First-principles data

crystal; symmetry; system; theory; Seebeck coefficient at 900 K (doping 1e+18 per cm³) [μV/K]; Seebeck coefficient at 900 K (doping 1e+19 per cm³) [μV/K]; Seebeck coefficient at 900 K (doping 1e+20 per cm³) [μV/K]; Seebeck coefficient at 900 K (doping 1e+21 per cm³) [μV/K]
N4 Sr4 Zr1; P-1; p-type transport; HSE06 + SOC; 758; 560; 363; 173